Calculations on CrSn4 in Im-3m with PBEsol yield a formation energy of 0.13 eV per atom.
With rigid-ion Morse (force field), we obtain for MgCa2O3 in Immm, #71 a volume of 12.3 Å³ per atom.
Calculations on chalcopyrite BeGeAs2 with r2SCAN yield a volume of 19.8 Å³ per atom.
Calculations on Zn4OTe3 in P-43m, #215 (biaxially strained by +3% in the (001) plane) with PET-OMAD-S (machine-learned potential) yield a volume of 23.6 Å³ per atom.
Calculations on Hf2SeS3 in P-3m1, #164 with HSE06+D3(BJ) yield a calculated band gap of 1.51 eV.
With PET-OMat-S (machine-learned potential), we obtain for Al5Hf in Cmmm, #65 a volume of 17.0 Å³ per atom.
With r²SCAN+rVV10, we obtain for HfS in F-43m, #216 a volume of 22.4 Å³ per atom.
Calculations on AlMnW in I4mm, #107 with TM yield a calculated band gap of 0.00 eV.
With SOGGA, we obtain for WVSe2Te2 in P-6m2, #187 a magnetic moment of 0.16 μB per atom.
Calculations on GaInAsP in Cc, #9 with HSE06 yield a mean distance from P to its 4 nearest neighbours of 2.469 Å and a mean distance from As to its 4 nearest neighbours of 2.546 Å.
With r2SCAN, we obtain for IrVGe in F-43m, #216 an electron effective mass of 0.42 electron masses.
Calculations on AuNiSr2N in P4/mmm, #123 with PBEsol yield a lowest optical phonon at the zone centre (negative if imaginary) of 49.46 cm⁻¹, a resistivity from phonons at 300 K (in the basal plane) of 27.35 μΩ cm, a resistivity from phonons at 300 K (along c) of 6.918 μΩ cm, an electron-phonon coupling constant λ of 0.200 and an electrons' mean free path at 300 K of 12.49 nm.